HSE06 on r²SCAN geometries run on low-density a-InGaZnO4 model with ρ = 5.53 g·cm⁻³, Zn atom (neighbours O at 1.80, 1.82 and 2.12 Å; nearest metal Zn at 2.80 Å; 2.61 Å from the defect) at an O vacancy (charge +1; the missing O was bonded to 2 Ga and 2 Zn; nearest metals Zn at 1.8 Å, Ga at 2.1 Å, Ga at 2.4 Å, Zn at 2.6 Å and Ga at 3.1 Å) (remark: a learned potential made the glass; this form is never the stable one in HSE06) finished: net s spin on the atom (in its PAW sphere) = -0.001 electrons, net p spin on the atom (in its PAW sphere) = -0.001 electrons, net d spin on the atom (in its PAW sphere) = 0.003 electrons